According to r²SCAN with HSE06's shift, amorphous GeSbSe (atomic ratio Ge:Sb:Se = 34:20:46) (remark: a learned potential made the glass) has an index of refraction at 1550 nm of 3.924.